DFT results

Compound, System, Theory, Remark, Result
a-Ga-Zn-O (cation ratio Ga:Zn = 1:5), "Zn atom (neighbours O at 1.91, 2.02 and 2.03 Å; H at 1.70 Å; nearest metal Zn at 2.79 Å; 1.7 Å from the defect) at an O vacancy holding two H (charge 0; as two H on metals; the missing O was bonded to 1 Ga and 3 Zn; nearest metals Ga at 1.8 Å, Zn at 2.0 Å, Zn at 2.7 Å, Zn at 2.8 Å and Zn at 3.1 Å)", LAK ΔSCF on r2SCAN geometries, not checked against measurements; a learned potential made the glass, core-level Zn 2p binding-energy shift (relative to its element's mean in the defect-free film) 0.10 eV
the aqueous cleavage of the Ti-O bond of Ti(OH)3-OTi(OH)3 (a cluster model of TiO2) by OH⁻, "1 further explicit water, etchant at 1 mol/L, hydrolysis", r2SCAN-D4/SMD//B3LYP-D4, "this method missed its lab check; includes the metal's uptake of water; the metal may hold too few waters; with so few waters the separated reactants lie too high, so the etchant seems too reactive; forms with a further bridge, which can be much lower, were left out", "Gibbs energy of the reactant complex relative to the separated reactants (25 °C) -67.3 kJ/mol; Gibbs energy of the transition state relative to the separated reactants (Ti-O breaks, 25 °C) -38.7 kJ/mol; Gibbs energy of the product complex relative to the separated reactants (25 °C) -45.2 kJ/mol"